Simulation summary

SnTa2MoTeSe2S3 in P-1
functional: r2SCAN meta-GGA
net moment: 0.00 μB per atom

K2Ge2TaNbO10 in P-1
functional: r2SCAN meta-GGA
net moment: 0.00 μB per atom

Ti3FeRu2P3 in Amm2
functional: r2SCAN+rVV10
remark: the magnetic order is undecided
net moment: 0.20 μB per atom

Pb4Hf3TiO12 in Pc
functional: r2SCAN meta-GGA
net moment: 0.00 μB per atom